{"formula": "orthorhombic Nb1 S4 V1", "sg": "Pmma", "xc": "r²SCAN+rVV10", "energy barrier for interlayer sliding [meV Å⁻²]": 2.02, "energy barrier for interlayer sliding at the more resistant gap if two exist [meV Å⁻²]": 2.02}